Formula & Space group & Case & Functional & Result \\
\hline
TaTi$_{2}$SiC$_{4}$ & P3m1, #156 & -0.8% strain applied along the [0001] axis & HSE & lowest ω$_{opt}$(Γ) (< 0 if imaginary) 84.48 cm-1 \\
InYSn$_{2}$ & P4/mmm, #123 & - & DFT-LDA & lowest ω$_{opt}$(Γ) (< 0 if imaginary) 75.73 cm-1 \\
zinc-blende ZnSe & F-43m & -3% uniaxial strain along [001] & SOGGA & lowest ω$_{opt}$(Γ) (< 0 if imaginary) 212.4 cm-1 \\
PbGaAlO4 & P4/nbm & - & HSE & lowest ω$_{opt}$(Γ) (< 0 if imaginary) -79.31 cm-1 \\
Nb$_{2}$MoO$_{8}$ & P1, #1 & (001) in-plane biaxial strain of +1.6% & GGA-PBEsol & lowest ω$_{opt}$(Γ) (< 0 if imaginary) 60.95 cm-1; average ε$_{∞}$ 5.199; directionally averaged long-wavelength refractive index 2.280 \\
Pb5Se7 & C2/m & - & SevenNet-l3i5 (machine-learned potential) & lowest ω$_{opt}$(Γ) (< 0 if imaginary) -135.9 cm-1 \\
Nb$_{2}$Ni & I4/mcm, #140 & - & HSE & lowest ω$_{opt}$(Γ) (< 0 if imaginary) -26.38 cm-1 \\
BaSrCu$_{3}$O$_{5}$ & Amm2, #38 & - & MACE-MPA-0 (machine-learned potential) & lowest ω$_{opt}$(Γ) (< 0 if imaginary) -65.30 cm-1 \\
RbIF & I4/mmm, #139 & - & PET-MAD-S 1.6 (machine-learned potential) & lowest ω$_{opt}$(Γ) (< 0 if imaginary) 39.31 cm-1 \\
wurtzite ZnO & P6$_{3}$mc, #186 & (10$\bar{1}$0) in-plane biaxial strain of -1.2% & r²SCAN & lowest ω$_{opt}$(Γ) (< 0 if imaginary) 90.04 cm-1 \\
TiAl3-type Pd$_{3}$In & - & +0.75% strain applied along the [110] axis & PET-OMat-S (machine-learned potential) & lowest ω$_{opt}$(Γ) (< 0 if imaginary) 122.1 cm-1 \\
BiGaSeTe$_{2}$ & R$\bar{3}$m, #166 & - & rVV10 & lowest ω$_{opt}$(Γ) (< 0 if imaginary) -44.78 cm-1 \\